Relaxed structures from a DFT study of Ir on Mg's site in MgZnSe2 (P-4m2)

They can include metastable forms and reference structures, such as a clean host or a free molecule. Learned potentials proposed many of the starting structures, and made any amorphous part.

A periodic cell (IrMg23Se48Zn24, charge +3), relaxed in r2SCAN+rVV10:
96
Lattice="0 8.1612 11.6317 8.1612 -12.2419 0 8.1612 12.2419 0" pbc="T T T"
Mg 8.157 -4.098 0.001
Mg 8.157 0.008 0.001
Ir 16.308 0 0.016
Mg 4.109 4.105 0.004
Mg 8.161 4.111 0.02
Mg 12.218 4.104 0.003
Mg 4.103 0.003 0.055
Mg 12.214 0.007 0.057
Se 8.163 -10.371 1.454
Se 8.162 -6.165 1.519
Se 4.117 -2.05 1.51
Se 8.165 -2.044 1.51
Se 12.212 -2.049 1.51
Se 4.117 2.054 1.517
Se 8.163 2.054 1.528
Se 12.212 2.057 1.521
Se 4.085 6.127 1.529
Se 12.238 6.125 1.53
Se 8.16 6.179 1.535
Se 8.166 10.369 1.454
Zn 6.118 -6.117 2.881
Zn 10.207 -6.117 2.882
Zn 6.165 -2.033 2.919
Zn 10.165 -2.034 2.922
Zn 6.16 2.056 2.939
Zn 10.167 2.055 2.938
Zn 6.116 6.12 2.901
Zn 10.205 6.118 2.9
Zn 2.191 1.996 2.964
Zn 14.135 2.001 2.975
Zn 5.974 10.235 2.963
Zn 10.357 10.237 2.965
Se 2.018 4.059 4.247
Se 6.118 -4.088 4.269
Se 10.208 -4.09 4.271
Se 2.042 -0.007 4.328
Se 6.113 0 4.288
Se 10.212 0 4.288
Se 14.28 -0.005 4.328
Se 6.112 4.104 4.302
Se 10.203 4.101 4.301
Se 14.303 4.064 4.253
Se 6.14 8.186 4.267
Se 10.177 8.19 4.262
Mg 8.163 -4.077 5.762
Mg 8.163 0.028 5.784
Mg 4.061 4.089 5.811
Mg 8.158 4.093 5.82
Mg 12.252 4.083 5.806
Mg 4.076 8.17 5.797
Mg 8.158 8.178 5.83
Mg 12.246 8.174 5.788
Mg 8.162 16.284 5.795
Mg 4.117 -0.01 5.858
Mg 12.208 -0.016 5.856
Mg 8.159 12.239 5.869
Se 8.16 -6.116 7.305
Se 8.167 -2.045 7.311
Se 8.162 2.036 7.327
Se 12.244 2.047 7.332
Se 4.079 2.05 7.334
Se 8.158 6.134 7.343
Se 4.058 6.149 7.365
Se 12.245 6.15 7.351
Se 4.067 10.167 7.39
Se 8.162 10.197 7.369
Se 12.254 10.167 7.386
Se 8.162 14.293 7.355
Zn 14.299 5.969 8.633
Zn 6.16 -1.886 8.653
Zn 10.168 -1.883 8.665
Zn 6.128 2.077 8.691
Zn 10.197 2.079 8.688
Zn 2.006 5.978 8.661
Zn 6.13 6.116 8.733
Zn 10.182 6.117 8.74
Zn 6.111 14.249 8.707
Zn 10.21 14.249 8.708
Zn 6.133 10.207 8.758
Zn 10.188 10.207 8.76
Se 6.103 0.031 10.111
Se 10.223 0.036 10.115
Se 2.057 4.056 10.116
Se 6.13 4.08 10.099
Se 10.188 4.079 10.1
Se 14.258 4.063 10.108
Se 6.087 8.158 10.113
Se 10.23 8.158 10.116
Se 6.134 12.247 10.114
Se 10.191 12.246 10.116
Se 1.84 8.16 10.193
Se 14.468 8.168 10.179
Mg 8.163 0.023 11.564
Mg 4.11 4.061 11.627
Mg 12.207 4.064 11.627
Mg 8.156 16.302 11.561

A periodic cell (IrMg23Se48Zn24, charge -1, atomic moments summing to 1.5 μB), relaxed in r2SCAN+rVV10:
96
Lattice="0 8.1612 11.6317 8.1612 -12.2419 0 8.1612 12.2419 0" pbc="T T T"
Mg 4.065 -4.07 0
Mg 8.163 -4.116 0.003
Mg 4.061 4.069 -0.001
Se 8.137 10.415 1.405
Se 8.164 -6.181 1.492
Se 8.163 -2.051 1.508
Se 4.067 -2.031 1.522
Se 12.263 -2.042 1.522
Se 4.101 2.038 1.533
Se 8.177 2.049 1.507
Se 12.296 2.03 1.524
Se 4.084 6.123 1.508
Se 12.245 6.113 1.511
Se 8.155 6.184 1.483
Se 8.281 -10.227 1.633
Zn 10.112 10.244 2.833
Zn 6.136 -6.136 2.886
Zn 10.196 -6.128 2.884
Zn 6.112 -2.035 2.884
Zn 10.218 -2.04 2.878
Zn 6.137 2.046 2.896
Zn 10.233 2.031 2.869
Zn 14.363 2.018 2.908
Zn 6.13 6.137 2.886
Zn 10.188 6.136 2.879
Zn 6.195 10.226 2.863
Zn 2.11 2.042 2.989
Se 10.183 4.077 4.249
Se 10.171 8.184 4.244
Se 6.118 -4.085 4.263
Se 10.202 -4.082 4.263
Se 2.06 -0.021 4.326
Se 6.133 0.004 4.282
Se 10.212 -0.001 4.27
Se 14.28 -0.013 4.318
Se 2.085 4.116 4.322
Se 6.128 4.095 4.285
Se 14.292 4.078 4.288
Se 6.128 8.172 4.271
Mg 8.159 -4.088 5.792
Mg 4.096 -0.007 5.828
Mg 8.175 -0.002 5.803
Mg 12.238 -0.03 5.825
Mg 12.223 4.044 5.771
Mg 0.019 4.066 5.802
Mg 8.167 4.091 5.817
Mg 4.085 8.159 5.797
Mg 8.157 8.156 5.811
Mg 12.216 8.157 5.771
Mg 8.166 12.224 5.829
Mg 4.106 4.117 5.854
Se 8.179 -6.135 7.301
Se 8.175 -2.044 7.306
Se 4.092 2.045 7.349
Se 8.164 2.041 7.335
Se 12.239 2.025 7.335
Se 12.178 6.087 7.267
Se 12.231 10.182 7.325
Se 8.166 14.273 7.346
Se 8.149 6.125 7.36
Se 4.064 6.156 7.377
Se 4.064 10.175 7.355
Se 8.152 10.181 7.363
Zn 14.256 6.039 8.597
Zn 6.136 -2.111 8.696
Zn 6.13 2.016 8.739
Zn 10.202 2.024 8.728
Zn 6.105 6.129 8.747
Zn 10.201 6.126 8.737
Zn 6.103 10.176 8.739
Zn 10.206 10.182 8.733
Zn 6.122 14.267 8.726
Zn 10.206 14.296 8.738
Zn 10.179 -2.122 8.764
Zn 2.001 6.212 8.786
Se 14.247 8.038 9.944
Se 6.134 -0.049 10.084
Se 10.198 -0.021 10.09
Se 2.033 4.1 10.101
Se 6.12 4.068 10.112
Se 10.203 4.072 10.105
Se 14.28 4.07 10.077
Se 6.068 8.155 10.145
Se 10.227 8.155 10.134
Se 6.112 12.227 10.109
Se 10.21 12.238 10.105
Se 1.83 8.181 10.221
Mg 8.167 -0.142 11.629
Mg 12.255 4.093 11.618
Mg 3.95 8.167 11.622
Mg 8.152 8.159 11.618
Mg 12.354 8.151 11.617
Ir 16.003 8.437 11.594
Mg 12.264 12.224 11.622
Mg 8.162 12.272 11.627
Mg 8.149 16.462 11.627

A periodic cell (IrMg23Se48Zn24, charge -2, atomic moments summing to 0.8 μB), relaxed in r2SCAN+rVV10:
96
Lattice="0 8.1612 11.6317 8.1612 -12.2419 0 8.1612 12.2419 0" pbc="T T T"
Mg 12.248 -4.071 0.001
Mg 8.165 8.278 0.007
Mg 12.53 -0.007 0.064
Ir 15.697 -0.332 0.186
Se 8.062 -10.378 1.417
Se 8.154 -6.162 1.485
Se 12.139 -2.066 1.527
Se 4.15 -2.01 1.512
Se 8.166 -2.031 1.502
Se 4.034 2.038 1.5
Se 8.137 2.062 1.5
Se 12.238 2.092 1.531
Se 4.091 6.118 1.516
Se 12.235 6.141 1.506
Se 8.144 6.16 1.498
Se 8.377 10.12 1.675
Zn 14.339 -1.072 2.117
Zn 1.908 2.019 2.804
Zn 6.123 -6.072 2.88
Zn 10.198 -6.111 2.88
Zn 6.156 -2.005 2.893
Zn 10.173 -2.042 2.931
Zn 6.079 2.066 2.873
Zn 10.192 2.071 2.874
Zn 14.312 2.154 2.911
Zn 10.177 6.156 2.883
Zn 6.128 6.215 2.972
Zn 10.351 10.21 2.992
Se 2.011 4.069 4.241
Se 6.116 8.245 4.237
Se 10.2 -4.095 4.296
Se 6.132 -4.048 4.284
Se 6.124 0.037 4.277
Se 10.2 0.035 4.268
Se 2.046 0.05 4.297
Se 14.255 0.107 4.287
Se 6.1 4.092 4.278
Se 10.171 4.104 4.278
Se 14.265 4.175 4.31
Se 10.236 8.133 4.339
Mg 8.163 -8.152 5.804
Mg 8.17 -4.074 5.819
Mg 12.231 -0.021 5.809
Mg 4.076 0.072 5.796
Mg 8.174 0.06 5.787
Mg 4.044 4.126 5.79
Mg 8.132 4.133 5.814
Mg 12.208 4.093 5.809
Mg 4.149 8.152 5.771
Mg 8.095 8.163 5.758
Mg 12.266 8.159 5.838
Mg 8.143 12.222 5.78
Se 8.18 -6.122 7.323
Se 8.212 -1.986 7.277
Se 12.234 2.044 7.33
Se 4.084 2.094 7.336
Se 8.158 2.087 7.335
Se 12.233 6.116 7.347
Se 4.045 10.181 7.348
Se 8.159 10.194 7.335
Se 12.203 10.259 7.279
Se 8.146 14.279 7.318
Se 4.04 6.144 7.354
Se 8.161 6.158 7.363
Zn 6.137 -1.917 8.585
Zn 10.2 2.039 8.726
Zn 6.121 2.103 8.731
Zn 6.093 6.17 8.708
Zn 14.307 6.197 8.711
Zn 6.104 10.205 8.697
Zn 10.2 10.176 8.737
Zn 6.114 14.324 8.727
Zn 10.186 14.308 8.703
Zn 10.177 -2.163 8.806
Zn 2.015 6.227 8.799
Zn 10.205 6.183 8.755
Se 14.254 8.317 9.906
Se 10.188 -0.013 10.088
Se 6.121 0.052 10.074
Se 2.03 4.094 10.084
Se 6.112 4.13 10.115
Se 10.202 4.089 10.096
Se 14.285 4.131 10.094
Se 6.068 8.189 10.125
Se 6.109 12.261 10.088
Se 10.19 12.259 10.083
Se 10.291 8.188 10.173
Se 1.746 8.143 10.257
Mg 8.149 -0.113 11.626
Mg 4.049 4.111 11.628
Mg 8.165 4.07 11.627
Mg 3.918 8.169 11.576
Mg 8.172 8.178 11.595
Mg 4.061 12.246 11.621
Mg 8.151 12.281 11.62
Mg 12.238 12.254 11.604

A periodic cell (IrMg23Se48Zn24, atomic moments summing to 2.3 μB), relaxed in r2SCAN+rVV10:
96
Lattice="0 8.1612 11.6317 8.1612 -12.2419 0 8.1612 12.2419 0" pbc="T T T"
Mg 8.157 -4.089 0.003
Mg 4.047 0.003 0.01
Mg 12.275 0.005 0.014
Ir 16.315 0.006 -0.001
Mg 8.16 4.098 0.004
Mg 12.242 4.083 -0.001
Se 8.161 -10.256 1.503
Se 8.16 -6.145 1.519
Se 4.077 -2.039 1.522
Se 8.161 -2.042 1.524
Se 12.245 -2.039 1.525
Se 4.078 2.045 1.524
Se 8.162 2.05 1.526
Se 12.245 2.045 1.528
Se 4.08 6.124 1.521
Se 12.241 6.125 1.521
Se 8.159 6.155 1.518
Se 8.16 10.264 1.499
Zn 6.121 -6.121 2.9
Zn 10.201 -6.121 2.9
Zn 6.119 -2.038 2.903
Zn 10.203 -2.039 2.904
Zn 2.037 2.028 2.898
Zn 6.119 2.043 2.906
Zn 10.203 2.044 2.908
Zn 14.286 2.03 2.904
Zn 6.12 6.126 2.9
Zn 10.2 6.128 2.898
Zn 6.125 10.216 2.897
Zn 10.197 10.217 2.892
Se 6.121 -4.08 4.284
Se 10.198 -4.081 4.284
Se 2.039 -0.002 4.291
Se 6.119 0.001 4.288
Se 10.201 0.001 4.288
Se 14.281 0.001 4.296
Se 2.03 4.077 4.276
Se 6.119 4.087 4.288
Se 10.199 4.09 4.287
Se 14.291 4.079 4.28
Se 6.127 8.169 4.278
Se 10.189 8.172 4.275
Mg 8.159 -4.078 5.814
Mg 4.08 -0.002 5.82
Mg 8.159 0.005 5.815
Mg 12.238 -0.005 5.821
Mg 0 4.081 5.816
Mg 4.071 4.09 5.813
Mg 8.159 4.091 5.818
Mg 12.246 4.089 5.812
Mg 4.082 8.167 5.808
Mg 8.159 8.168 5.816
Mg 12.235 8.168 5.805
Mg 8.161 12.239 5.821
Se 8.16 -6.119 7.339
Se 8.162 -2.037 7.339
Se 4.08 2.046 7.338
Se 8.16 2.046 7.34
Se 12.241 2.045 7.336
Se 4.075 6.134 7.348
Se 8.162 6.132 7.349
Se 12.242 6.135 7.345
Se 8.161 14.283 7.343
Se 4.074 10.194 7.355
Se 8.162 10.2 7.353
Se 12.245 10.195 7.352
Zn 6.132 -2.043 8.728
Zn 10.188 -2.044 8.736
Zn 6.12 2.042 8.72
Zn 10.201 2.042 8.719
Zn 2.028 6.127 8.73
Zn 6.119 6.123 8.728
Zn 10.203 6.126 8.731
Zn 14.289 6.127 8.725
Zn 6.119 10.2 8.732
Zn 10.203 10.202 8.735
Zn 6.119 14.285 8.72
Zn 10.202 14.285 8.722
Se 6.117 0 10.101
Se 10.202 0.002 10.103
Se 2.039 4.084 10.103
Se 6.119 4.08 10.105
Se 10.196 4.08 10.105
Se 14.275 4.087 10.101
Se 1.978 8.161 10.132
Se 6.101 8.161 10.114
Se 10.222 8.163 10.117
Se 14.338 8.163 10.126
Se 6.121 12.247 10.105
Se 10.201 12.248 10.108
Mg 8.158 -0.031 11.616
Mg 4.076 4.084 11.629
Mg 12.237 4.085 11.63
Mg 8.161 8.165 11.629
Mg 4.079 12.244 11.63
Mg 8.156 16.362 11.613

A periodic cell (IrMg23Se48Zn24, charge +2, atomic moments summing to 0.8 μB), relaxed in r2SCAN+rVV10:
96
Lattice="0 8.1612 11.6317 8.1612 -12.2419 0 8.1612 12.2419 0" pbc="T T T"
Mg 8.158 -4.115 0.01
Ir 0.026 0.002 0.008
Mg 4.022 0.002 0.006
Mg 12.303 0.004 0.016
Mg 4.087 4.093 0
Mg 8.16 4.134 0.012
Mg 12.236 4.095 0
Se 8.137 -10.402 1.545
Se 8.161 -6.191 1.513
Se 4.072 -2.031 1.509
Se 8.16 -2.046 1.502
Se 12.246 -2.034 1.512
Se 4.079 2.038 1.51
Se 12.239 2.044 1.513
Se 8.16 2.067 1.511
Se 4.084 6.126 1.52
Se 12.236 6.127 1.522
Se 8.161 6.208 1.516
Se 8.137 10.402 1.541
Zn 6.117 -6.121 2.883
Zn 10.205 -6.122 2.883
Zn 6.135 -2.023 2.887
Zn 10.184 -2.023 2.888
Zn 6.135 2.058 2.901
Zn 10.184 2.06 2.901
Zn 6.12 6.131 2.893
Zn 10.2 6.13 2.895
Zn 2.143 1.984 2.974
Zn 14.166 1.991 2.99
Zn 6.014 10.247 2.988
Zn 10.294 10.25 2.973
Se 6.107 -4.077 4.253
Se 10.212 -4.079 4.252
Se 6.106 0.01 4.27
Se 10.211 0.012 4.268
Se 2.031 4.06 4.257
Se 6.119 4.101 4.282
Se 10.203 4.102 4.287
Se 14.283 4.068 4.266
Se 6.135 8.179 4.281
Se 10.178 8.188 4.274
Se 2.051 -0.007 4.369
Se 14.263 -0.002 4.376
Mg 8.16 -4.07 5.743
Mg 8.16 0.048 5.763
Mg 4.077 4.081 5.808
Mg 8.158 4.094 5.815
Mg 12.24 4.086 5.817
Mg 4.073 8.17 5.795
Mg 8.156 8.172 5.836
Mg 12.244 8.172 5.792
Mg 8.159 16.278 5.783
Mg 4.128 -0.002 5.871
Mg 12.19 0 5.868
Mg 8.157 12.236 5.888
Se 8.163 -6.122 7.263
Se 8.165 -2.023 7.268
Se 8.161 2.045 7.333
Se 4.075 6.139 7.344
Se 4.085 2.057 7.356
Se 12.237 2.057 7.357
Se 8.162 6.13 7.351
Se 12.252 6.148 7.353
Se 4.069 10.177 7.372
Se 8.163 10.187 7.384
Se 12.262 10.17 7.382
Se 8.162 14.297 7.366
Zn 10.159 -1.929 8.649
Zn 2.007 6.02 8.634
Zn 14.325 6.026 8.642
Zn 6.178 -1.932 8.659
Zn 6.134 2.067 8.72
Zn 10.189 2.065 8.717
Zn 6.127 6.121 8.739
Zn 10.194 6.122 8.742
Zn 6.116 14.274 8.728
Zn 10.207 14.274 8.731
Zn 6.12 10.204 8.758
Zn 10.202 10.203 8.76
Se 6.125 0.009 10.113
Se 10.2 0.007 10.113
Se 2.039 4.093 10.112
Se 6.125 4.085 10.113
Se 10.193 4.082 10.112
Se 14.276 4.094 10.111
Se 1.844 8.165 10.075
Se 6.075 8.159 10.126
Se 10.252 8.158 10.132
Se 14.507 8.168 10.116
Se 10.199 12.25 10.118
Se 6.124 12.251 10.117
Mg 8.162 -0.068 11.614
Mg 4.088 4.078 11.629
Mg 12.227 4.078 11.629
Mg 8.16 8.172 11.626
Mg 8.157 16.4 11.604

A periodic cell (IrMg11Se24Zn12, charge -1, atomic moments summing to 1.6 μB), relaxed in r2SCAN+rVV10 with forces of up to 0.25 eV/Å left:
48
Lattice="-4.0806 -8.1612 -5.8158 4.0806 -8.1612 5.8158 -8.1612 4.0806 5.8158" pbc="T T T"
Zn -2.086 -6.155 -2.892
Zn -6.172 -5.966 -2.798
Se -2.028 -12.29 -1.493
Se -2.022 -8.195 -1.499
Se -6.135 -8.056 -1.512
Se -2.082 -4.101 -1.512
Se -6.196 -3.962 -1.431
Mg 0.01 -12.322 0.014
Mg -4.09 -8.183 -0.004
Mg -8.303 -4.088 0.021
Mg -4.102 -4.046 0.044
Ir -0.298 -0.149 0.271
Se -0.022 -10.259 1.548
Se -4.11 -10.224 1.527
Se -8.111 -6.151 1.521
Se 0.012 -6.174 1.548
Se -4.042 -6.129 1.514
Se -4.098 -1.984 1.52
Se -0.09 -14.341 1.592
Se 0.117 -2.232 1.613
Se -8.197 -2.053 1.562
Zn -1.925 -0.901 2.071
Zn -2.082 -10.159 2.912
Zn 2.031 -10.208 2.928
Zn -10.1 -6.16 2.946
Zn -6.07 -6.135 2.892
Zn -6.115 -2.044 2.917
Zn -6.141 -10.27 2.953
Zn -2.03 -6.029 2.99
Se -2.042 -3.992 4.229
Se -6.12 -8.177 4.296
Se 1.976 -8.18 4.334
Se -2.084 -8.127 4.28
Se -6.111 -4.102 4.292
Se -6.139 -0.006 4.279
Se -6.327 -12.237 4.409
Mg -4.093 -8.178 5.84
Mg -0.072 -8.105 5.832
Mg -8.137 -4.126 5.841
Mg -4.002 -4.118 5.763
Mg -0.08 -4.097 5.766
Mg -8.17 -0.069 5.799
Mg -4.102 -0.037 5.803
Se -4.075 -2.077 7.327
Se -4.108 -6.129 7.352
Se -0.035 -6.07 7.398
Zn -6.09 -2.071 8.726
Zn -2.087 -6.048 8.781

A periodic cell (IrMg23Se48Zn24, charge -2, atomic moments summing to 0.8 μB), relaxed in r2SCAN+rVV10 with forces of up to 0.11 eV/Å left:
96
Lattice="0 8.1612 11.6317 8.1612 -12.2419 0 8.1612 12.2419 0" pbc="T T T"
Mg 8.154 -8.239 -0.001
Mg 8.162 -4.078 0.004
Mg 12.256 4.074 0.01
Mg 8.176 8.328 0.012
Se 8.197 10.472 1.355
Se 8.148 -6.126 1.516
Se 4.082 -2.055 1.548
Se 8.178 -2.029 1.531
Se 12.264 -2.035 1.535
Se 4.028 2.021 1.507
Se 12.212 2.034 1.533
Se 8.15 2.061 1.516
Se 4.076 6.127 1.519
Se 12.241 6.132 1.525
Se 8.157 6.198 1.491
Se 8.024 -10.163 1.597
Zn 6.252 10.239 2.815
Zn 10.104 10.227 2.825
Zn 6.126 -6.104 2.909
Zn 10.187 -6.101 2.905
Zn 6.12 -2.044 2.901
Zn 10.228 -2.032 2.926
Zn 1.941 2.021 2.861
Zn 6.082 2.029 2.862
Zn 10.187 2.033 2.915
Zn 10.184 6.142 2.89
Zn 6.125 6.157 2.893
Zn 14.217 2.021 2.977
Se 6.132 4.078 4.238
Se 6.143 -4.072 4.312
Se 10.219 -4.074 4.307
Se 2.029 -0.006 4.286
Se 6.13 0.006 4.281
Se 10.208 0.01 4.316
Se 14.251 -0.03 4.321
Se 2.025 4.077 4.267
Se 10.193 4.102 4.288
Se 14.243 4.108 4.304
Se 6.131 8.193 4.258
Se 10.182 8.184 4.263
Mg 4.07 -0.014 5.791
Mg 8.164 -0.004 5.843
Mg 16.302 4.048 5.787
Mg 4.09 4.053 5.756
Mg 8.143 4.112 5.803
Mg 12.226 4.117 5.843
Mg 8.146 8.172 5.805
Mg 12.224 8.168 5.791
Mg 8.146 12.208 5.808
Mg 8.192 -4.074 5.869
Mg 12.251 -0.092 5.897
Mg 4.113 8.249 5.867
Se 8.143 -6.17 7.305
Se 4.078 2.029 7.319
Se 8.148 2.075 7.325
Se 12.248 2.057 7.327
Se 4.146 6.078 7.253
Se 12.184 10.196 7.327
Se 8.148 14.254 7.332
Se 8.101 -2.023 7.361
Se 8.166 6.14 7.351
Se 12.258 6.161 7.361
Se 3.973 10.193 7.431
Se 8.144 10.185 7.362
Zn 2.072 5.92 8.612
Zn 6.053 -2.095 8.723
Zn 6.112 2.041 8.725
Zn 10.202 2.085 8.7
Zn 6.105 6.155 8.737
Zn 10.213 6.157 8.73
Zn 6.019 10.194 8.664
Zn 10.173 10.164 8.735
Zn 10.193 14.198 8.709
Zn 6.11 14.297 8.745
Zn 14.325 6.222 8.788
Zn 9.211 -2.111 9.592
Se 2.167 7.894 9.909
Se 6.101 0.004 10.088
Se 10.19 0.121 10.117
Se 6.12 4.09 10.104
Se 10.204 4.118 10.104
Se 14.293 4.108 10.106
Se 6.107 8.172 10.132
Se 10.252 8.157 10.149
Se 6.109 12.242 10.107
Se 10.2 12.194 10.125
Se 10.199 16.202 10.092
Se 14.471 8.214 10.194
Ir 8.518 -3.594 11.426
Mg 4.067 4.096 11.619
Mg 12.255 4.098 11.629
Mg 3.968 8.123 11.607
Mg 8.163 8.17 11.623
Mg 12.373 8.158 11.624
Mg 4.049 12.234 11.62
Mg 8.142 12.286 11.63

A periodic cell (IrMg11Se24Zn12, charge -2, atomic moments summing to 0.8 μB), relaxed in r2SCAN+rVV10 with forces of up to 0.28 eV/Å left:
48
Lattice="-4.0806 -8.1612 -5.8158 4.0806 -8.1612 5.8158 -8.1612 4.0806 5.8158" pbc="T T T"
Zn -2.161 -6.164 -3.003
Zn -2.037 -10.184 -2.883
Zn -6.041 -6.093 -2.916
Se -2.001 -12.275 -1.569
Se -2.118 -4.073 -1.615
Se -6.105 -8.142 -1.484
Se -2.037 -8.14 -1.494
Se -6.121 -4.083 -1.473
Mg -8.272 -4.097 -0.061
Mg -0.094 -3.856 -0.066
Mg -3.995 -12.302 0.03
Mg -4.073 -8.199 0.045
Mg -0.005 -8.158 0.031
Mg -8.169 -8.118 -0.025
Mg -4.068 -4.094 0.044
Ir -0.64 -0.275 -0.007
Se -0.069 -14.515 1.395
Se -0.02 -10.303 1.413
Se -0.055 -6.005 1.391
Se -8.139 -6.106 1.542
Se -8.185 -2.074 1.519
Se -4.009 -10.248 1.564
Se -4.02 -6.157 1.58
Se -4.091 -2.119 1.646
Se -0.009 -1.988 1.642
Zn -6.092 -6.162 2.922
Zn -6.172 -2.058 2.94
Zn -6.076 -10.341 2.967
Zn -1.948 -10.174 2.964
Zn -1.942 -6.22 2.986
Zn -2.011 -2.081 2.996
Se 1.958 -8.075 3.88
Se -6.04 -8.219 4.288
Se -6.119 -4.116 4.327
Se -6.154 0.008 4.301
Se -6.341 -12.283 4.401
Se -1.778 -8.208 4.394
Se -1.987 -4.149 4.36
Mg -3.921 -8.227 5.749
Mg -8.123 -8.343 5.776
Mg -4.055 -4.115 5.837
Mg 0.827 -8.257 6.136
Se -4.015 -6.198 7.284
Se -3.979 -2.01 7.259
Se 0.038 -6.146 7.397
Zn -6.109 -1.933 8.493
Zn -6.107 -6.133 8.589
Zn -2.014 -6.046 8.764

A periodic cell (IrMg11Se24Zn12, charge -2, atomic moments summing to 0.8 μB), relaxed in r2SCAN+rVV10 with forces of up to 0.25 eV/Å left:
48
Lattice="-4.0806 -8.1612 -5.8158 4.0806 -8.1612 5.8158 -8.1612 4.0806 5.8158" pbc="T T T"
Zn -2.193 -6.152 -3.022
Zn -2.036 -10.143 -2.855
Zn -6.066 -6.096 -2.923
Se -2.154 -4.059 -1.628
Se -2.015 -12.237 -1.545
Se -6.131 -8.123 -1.468
Se -2.057 -8.102 -1.479
Se -6.136 -4.078 -1.482
Mg -8.283 -4.085 -0.066
Mg -0.135 -3.752 -0.083
Mg -4.017 -12.286 0.041
Mg -8.198 -8.096 -0.014
Mg -0.025 -8.111 0.05
Ir -0.683 -0.32 0.007
Mg -4.095 -8.185 0.057
Mg -4.092 -4.093 0.051
Se -0.103 -14.523 1.374
Se -0.041 -10.272 1.415
Se -0.065 -5.948 1.393
Se -8.208 -2.061 1.515
Se -4.03 -10.234 1.576
Se -8.158 -6.083 1.552
Se -4.038 -6.147 1.599
Se -4.124 -2.117 1.658
Se -0.027 -1.965 1.701
Zn -6.114 -6.144 2.939
Zn -6.096 -10.331 2.979
Zn -1.965 -10.161 2.969
Zn -1.94 -6.193 2.99
Zn -2.053 -2.061 3.017
Zn -6.208 -2.049 2.95
Se 1.959 -8.038 3.883
Se -6.053 -8.205 4.298
Se -6.142 -4.099 4.345
Se -6.181 0.026 4.305
Se -6.346 -12.284 4.396
Se -1.783 -8.193 4.4
Se -2.011 -4.134 4.377
Mg -8.135 -8.322 5.79
Mg -3.933 -8.208 5.753
Mg -4.076 -4.093 5.852
Mg 0.763 -8.271 6.1
Se -4.041 -6.182 7.289
Se -3.997 -1.986 7.271
Se 0.02 -6.147 7.385
Zn -6.13 -1.883 8.507
Zn -6.132 -6.102 8.596
Zn -2.029 -6.048 8.755

A periodic cell (IrMg11Se24Zn12, charge +3), relaxed in HSE06:
48
Lattice="-4.0806 -8.1612 -5.8158 4.0806 -8.1612 5.8158 -8.1612 4.0806 5.8158" pbc="T T T"
Zn -6.274 -6.173 -2.844
Se -2.107 -4.15 -1.554
Se -6.161 -4.113 -1.562
Se -2.088 -12.182 -1.526
Se -6.094 -8.182 -1.526
Se -2.048 -8.169 -1.487
Mg -4.129 -12.187 0.005
Mg -4.138 -4.137 -0.007
Ir -0.012 -0.003 0
Mg -4.087 -8.188 0.052
Mg -8.125 -4.1 0.062
Se -0.013 -14.439 1.399
Se -0.009 -1.888 1.393
Se -8.121 -6.156 1.5
Se -4.066 -6.139 1.523
Se 0.033 -6.1 1.549
Se -4.114 -2.068 1.467
Se -8.138 -2.023 1.475
Se -4.099 -10.222 1.595
Se 0.003 -10.215 1.561
Zn -2.044 -10.188 2.942
Zn -6.157 -10.021 2.869
Zn -6.081 -6.096 2.909
Zn -2.041 -6.11 2.891
Zn -10.054 -2.117 2.935
Zn -6.123 -2.078 2.897
Zn -2.197 -2.01 2.926
Zn -10.038 -6.061 2.95
Se -2.009 -4.046 4.229
Se -6.089 -8.115 4.332
Se -1.952 -8.137 4.279
Se -6.13 -4.08 4.291
Se -6.109 -0.041 4.3
Se -6.308 -12.241 4.403
Se 2.205 -8.156 4.395
Mg -8.165 -8.091 5.737
Mg -4.062 -4.064 5.742
Mg -8.185 -0.073 5.715
Mg -4.007 -8.143 5.781
Mg -8.131 -4.08 5.835
Mg -4.066 -0.024 5.803
Mg -0.027 -8.134 5.909
Se -4.077 -6.089 7.302
Se -4.062 -2.065 7.327
Se -0.065 -6.059 7.356
Zn -6.079 -6.291 8.627
Zn -6.068 -1.876 8.647
Zn -2.111 -6.269 8.684

A periodic cell (IrMg11Se24Zn12, charge +2, net moment 1 μB), relaxed in HSE06:
48
Lattice="-4.0806 -8.1612 -5.8158 4.0806 -8.1612 5.8158 -8.1612 4.0806 5.8158" pbc="T T T"
Zn -6.219 -6.172 -2.831
Se -2.054 -12.221 -1.519
Se -6.117 -8.175 -1.475
Se -6.184 -4.112 -1.52
Se -2.093 -4.115 -1.527
Se -2.036 -8.169 -1.439
Mg -4.095 -12.218 0.007
Mg -8.232 -4.097 0.022
Mg -4.138 -4.119 0.012
Mg -4.09 -8.189 0.072
Se 0.003 -14.477 1.519
Se 0.011 -10.254 1.542
Se -8.164 -6.13 1.515
Se -4.074 -6.134 1.544
Se 0.033 -6.08 1.528
Se -8.17 -2.039 1.487
Se -4.094 -2.049 1.492
Se 0.001 -1.846 1.5
Se -4.087 -10.239 1.588
Zn -2.025 -10.214 2.94
Zn -6.171 -10.097 2.855
Zn -6.115 -6.113 2.91
Zn -2.026 -6.12 2.896
Zn -6.136 -2.062 2.888
Zn -2.148 -1.999 2.947
Zn -10.1 -6.064 2.976
Zn -10.093 -2.105 2.976
Se -1.996 -4.059 4.245
Se -6.339 -12.259 4.291
Se -6.106 -8.156 4.308
Se -1.927 -8.158 4.28
Se 2.245 -8.178 4.279
Se -6.134 -4.079 4.281
Se -6.145 -0.015 4.282
Mg -4.063 -4.074 5.733
Mg -8.149 -8.203 5.789
Mg -4.011 -8.185 5.751
Mg 0.075 -8.155 5.848
Ir 4.071 -8.158 5.813
Mg -8.185 0.031 5.773
Mg -4.112 0.011 5.801
Mg -8.119 -4.089 5.856
Se -4.077 -6.127 7.247
Se -0.016 -6.1 7.344
Se -4.073 -2.05 7.28
Zn -6.065 -6.253 8.63
Zn -2.1 -6.236 8.642
Zn -6.066 -1.93 8.648
